First-principles data

Within HSE06 (partly with r²SCAN force constants) + T-matrix and Boltzmann transport, sodium at the silicon position in 4H-silicon carbide (4H phase, k-type Si position, uncharged, 3 unpaired e⁻, defect conc. 1E20/cm3, directional avg.) (remark: the same calculation in r2SCAN missed its lab check; leaves out scattering by the defect's spin or reorientation; the change in the bonds probably reaches beyond the atoms calculated; from a small supercell, whose images affect the defect strongly) is found to have a reduction in lattice thermal conductivity at 300 K of 61 % and a defect contribution to the thermal resistivity at 300 K of 3.3 m K/kW.